With RPBE//r2SCAN+rVV10, we obtain for the etch step (*O)3Si(CH3) + HF(g) → (*O)2SiF(CH3) + *OH (HF breaking the Si-O back bond) on a-SiO<sub>2</sub> with Si-CH<sub>3</sub> species at an areal density of 4.1 nm⁻² (initial coordination shell of the reacting Si: 3 O at 1.62, 1.64 and 1.67 Å plus 1 C at 1.85 Å, scissile bond 1.62 Å, supercell area 1.45 nm²) (remark: not checked against measurements; one patch of a glass that a learned potential made; one site of one small amorphous model) an adsorption energy of the pre-reaction complex (negative if exothermic) of -0.18 eV and a reaction energy from separated reactants to product at the most favorable site found of -2.00 eV. Calculations on the reaction H2O(g) → OH* + H* (dissociative adsorption) at two bonded surface atoms (bare Si and bare Si) on Si(110) surface with all other surface sites capped by H (lateral cell area of 1.25 nm²) with HSE06-D3(BJ)//r2SCAN+rVV10 (remark: not checked against measurements) yield a precursor-state adsorption energy before reaction (negative = bound) of -0.89 eV and an energy change on going from the separated reactants to the product of -2.73 eV.